First-principles data

formula, symmetry, system, theory, remark, average volume per atom [A^3/atom]
CoSb2-type IrN2, -, "(100) biaxial strain, ε = -2.25%", HSE, -, 8.7
orthorhombic Cs2FeSe2, "Ibam, No. 72", -, r²SCAN, -, 35.6
BaRhSi, P213, -, CHGNet 0.3.0 (machine-learned potential), -, 24.8
orthorhombic Pr5P4S, "Immm, No. 71", -, GGA-PBEsol, -, 23.6
orthorhombic YCrO3, -, -, r²SCAN, not the ground state, 11.0
Pt2Ni3Al5, P2/m, -1.2% uniaxial strain along [001], PET-OMat-S (machine-learned potential), -, 13.1
rhombohedral HfTa2VC3, "R3m, No. 160", -, r²SCAN, -, 12.2
monoclinic In2Se5, "Cc, No. 9", uniaxial strain ∥ [100]: -2%, r2SCAN+D3(BJ), -, 27.5